At the DFT (r2SCAN) level, Cd₃Dy (space group Cmcm, #63) shows a resistivity times mean free path along worst axis of 20.8 ×10⁻¹⁶ Ω m².
At the DFT (r2SCAN) level, SnZn₂Sr₅ (space group I4/mcm, #140) shows a resistivity times mean free path along worst axis of 98.6 ×10⁻¹⁶ Ω m² and a spin polarisation of current of 0.0 %.
At the DFT (r2SCAN) level, Y₂La₃Ge₃ (space group P6₃/mcm, #193) shows a resistivity times mean free path along worst axis of 43.0 ×10⁻¹⁶ Ω m² and a spin polarisation of current of 2 %.
At the DFT (r2SCAN) level, Zn7GaAl4 (space group P-3m1) shows a resistivity times mean free path along worst axis of 8.80 ×10⁻¹⁶ Ω m².
At the DFT (r2SCAN) level, CoCrGe (space group P6₃/mmc, #194) shows a resistivity times mean free path along worst axis of 11.1 ×10⁻¹⁶ Ω m².
According to DFT (r2SCAN), AlGa₂Rh₂NiHf₃ (space group Amm2, #38) has a resistivity times mean free path along worst axis of 43.1 ×10⁻¹⁶ Ω m².
At the DFT (r2SCAN) level, IrCoLa (space group C2/m, #12) shows a resistivity times mean free path along worst axis of 35.7 ×10⁻¹⁶ Ω m².
At the DFT (r2SCAN) level, Ga₄Ir₂Sc (space group R-3m, #166) shows a resistivity times mean free path along worst axis of 21.3 ×10⁻¹⁶ Ω m².